First-principles data

Boltzmann transport at a constant relaxation time (r2SCAN's bands fitted to HSE06's, with spin-orbit coupling) predicts that Bi2SbS3 [P-3m1, No. 164] (temperature: 300, bands: hse06) has a S (undoped, T = 300 K) of 7 uV/K.